Computed values

Within B3LYP-D4/C-PCM, the second transition state in the aqueous cleavage of the Si-Ge bond of SiH2(GeH3)-GeH3 (a cluster model of SiGe) by water (6 further explicit waters, in pure water, associative path; at this point: Si-Ge breaks) is found to have a length of the Si–Ge bond to the leaving group of 3.146 Å and an imaginary frequency magnitude of 44 cm⁻¹. Within B3LYP-D4/C-PCM, TS2 of HO$_{2}$⁻-mediated oxidation of the Si-Ge bond in the SiH$_{2}$(GeH$_{3}$)-GeH$_{3}$ cluster (SiGe model) in aqueous solution (1 further explicit water, etchant at 1 mol/L, multistep oxidation; at this point: Ge-O forms, Si-Ge breaks and O-O breaks) is found to have a length of the Si–Ge bond to the leaving group of 2.588 Å and an imaginary frequency magnitude of 433 cm⁻¹. the third activated complex of the reaction in which an aqueous NH$_{2}$O⁻ ion breaks the silicon–germanium bond of the SiGe model compound SiH$_{3}$-GeH$_{3}$ (3 further explicit waters, etchant at 1 mol/L, associative path; at this point: H transfer) was studied in B3LYP-D4/C-PCM, where its length of the Si–Ge bond to the leaving group equals 4.293 Å and its imaginary frequency magnitude equals 1266 cm⁻¹. the third transition state of the wet etch of SiGe by aqueous F⁻, for cleavage of the Si-Ge bond of the cluster SiF$_{3}$-Ge(GeH$_{3}$)$_{3}$ (3 further explicit waters, etchant at 1 mol/L, associative path; at this point: Si-Ge breaks) was studied in B3LYP-D4/C-PCM, where its length of the Si–Ge bond to the leaving group equals 3.699 Å and its imaginary frequency magnitude equals 36 cm⁻¹. the transition state in the aqueous oxidation of the Si-Ge bond of Si(GeH3)3-GeH3 (a cluster model of SiGe) by H2O2 with HCl (3 further explicit waters, etchant at 1 mol/L, its parts already together, one-step oxidation; at this point: Si-O forms, Ge-O forms, Si-Ge breaks, O-O breaks and 2 H transfers) was studied in B3LYP-D4/C-PCM, where its length of the Si–Ge bond to the leaving group equals 2.514 Å, its imaginary frequency magnitude equals 578 cm⁻¹, its forming Si–O bond distance equals 2.354 Å and its angle between the incoming and leaving groups at the reaction center equals 63 degrees. Within B3LYP-D4/C-PCM, the aqueous acid-hydrolysis intermediate for Si-Ge bond cleavage in the SiGe cluster model SiH$_{2}$(OH)-GeH$_{3}$ with H$_{3}$O⁺ (3 further explicit waters, etchant at 1 mol/L, direct path with no adduct; at this point: with the bond broken and a new group on the center) is found to have a length of the Si–Ge bond to the leaving group of 4.159 Å. the second transition state for NH$_{3}$-assisted hydrolysis of the Si–Ge bond in the SiGe cluster model SiH(OH)$_{2}$-GeH$_{3}$ in aqueous solution (3 further explicit waters, etchant at 1 mol/L, associative path; at this point: Si-Ge breaks) was studied in B3LYP-D4/C-PCM, where its length of the Si–Ge bond to the leaving group equals 2.972 Å and its imaginary frequency magnitude equals 121 cm⁻¹. Within B3LYP-D4/C-PCM, SiF$_{3}$-Ge(GeH$_{3}$)$_{3}$ in water (before reaction begins at the bond denoted by the dash) is found to have a length of the Si–Ge bond to the leaving group of 2.363 Å. the first intermediate in the aqueous cleavage of the Si-Ge bond of Si(GeH$_{3}$)(OH)$_{2}$-GeH$_{3}$ (a cluster model of SiGe) by water (2 further explicit waters, in pure water, associative path; at this point: adduct) was studied in B3LYP-D4/C-PCM, where its length of the Si–Ge bond to the leaving group equals 2.503 Å.